Calculated properties

When HfO2: polar orthorhombic HfO2 with 2 La and 2 H added, and 2 Hf and 1 O removed, in charge state −2, structure dbb3ac is calculated with PBEsol, the energy from the start is -4.85 eV.

When Si: silicon with 1 In and 2 Si added, in charge state +2, structure dcfeae is calculated with r2SCAN, the energy from the start is -0.27 eV.